formula, symmetry, functional, average DOS within approximately ±0.2 eV of the Fermi level [states/eV per atom], mean Fermi speed [10⁵ m/s], Drude plasma energy ħω_p averaged over directions [eV], ρ × λ (directional average) [10⁻¹⁶ Ω m²]
ZrP, "Fm-3m, No. 225", r²SCAN, 0.459, 8.008, 6.675, 9.555